[r²SCAN] Tl2HgSnTe4 (space group I-42m): magnetic moment = 0.00 μ_B/atom
[r²SCAN] garnet-type CGGG, (110) facet: surface energy σ = 1.60 J/m²